DFT results

compound & case & theory & remark & mole fraction at the temperature giving a vapor pressure of 1 Torr \\
\hline
gaseous Ga2(C6H12NO)2(Me)4 in the saturated vapor over solid Ga2(C6H12NO)2(Me)4 (C6H12NO has SMILES CC([O-])=NC(C)(C)C) & molecular crystal, space group P-1, hypothetical packing copied from the Al analogue & PBE0-D4//rev-vdW-DF2 & the same calculation in rev-vdW-DF2 missed its lab check on differences between like compounds; melting and decomposition are ignored; this method overstates metal-organics' vapor pressures, on average over tenfold; a free molecule has an imaginary mode & 0.0011 \\
gaseous InC8H18NO in the saturated vapor over solid In2(C6H12NO)2(Me)4 (C6H12NO has SMILES CC([O-])=NC(C)(C)C) & molecular crystal, space group P-1, hypothetical packing copied from the Al analogue & r2SCAN+rVV10//rev-vdW-DF2 & the same calculation in rev-vdW-DF2 missed its lab check on differences between like compounds; melting and decomposition are ignored & 0.59 \\
gaseous HfC17H35NO5 in the saturated vapor over solid Hf2(C8H14NO2)2(OiPr)6 (C8H14NO2 has SMILES COCCN=C(C)C=C(C)[O-]) & molecular crystal, space group P-1, 1 formula unit per primitive cell, hypothetical packing copied from the Zr analogue & r2SCAN+rVV10//rev-vdW-DF2 & the same calculation in rev-vdW-DF2 missed its lab check on differences between like compounds; melting and decomposition are ignored & 0.99 \\
gaseous YbC10H12N in the saturated vapor over solid Yb2(C5H5)4(NH2)2 & molecular crystal, space group I222 & rev-vdW-DF2 & this method missed its lab check on differences between like compounds; melting and decomposition are ignored; this method overstates metal-organics' vapor pressures, on average over tenfold; this functional's sublimation energies depend on the pseudopotentials & 8.2e-06 \\
gaseous AgC5F6HN2 in the saturated vapor over solid Ag3(C5HF6N2)3 (C5HF6N2 has SMILES FC(F)(F)c1cc(C(F)(F)F)[n-]n1) & molecular crystal, space group P-1, 2 formula units per primitive cell, an ordered model of a disordered crystal & PBE0-D4//rev-vdW-DF2 & the same calculation in rev-vdW-DF2 missed its lab check on differences between like compounds; melting and decomposition are ignored; this method overstates metal-organics' vapor pressures, on average over tenfold; a very soft mode may overstate the entropy and pressure & 2.9e-16 \\
gaseous ZnC11H23NO in the saturated vapor over solid Zn2(C9H18NO)2(Et)2 (C9H18NO has SMILES CC1(C)CCCC(C)(C)N1[O-]) & molecular crystal, s.g. P$\bar{1}$, 1 formula unit per primitive cell, crystallographic disorder resolved into an ordered model & r2SCAN-D4//rev-vdW-DF2 & the same calculation in rev-vdW-DF2 missed its lab check on differences between like compounds; melting and decomposition are ignored; this method overstates metal-organics' vapor pressures, on average over tenfold & 0.0057 \\